isolated system of one neutral neon atom and one neutral aluminum atom, lowest electronic state found, spin-unrestricted | scalar-relativistic r²SCAN | expectation value of S² (0.9 Å apart): 0.77 | expectation value of S² (1 Å apart): 0.77 | expectation value of S² (1.1 Å apart): 0.77 | expectation value of S² (1.2 Å apart): 0.77 | expectation value of S² (1.3 Å apart): 0.77 | expectation value of S² (1.4 Å apart): 0.77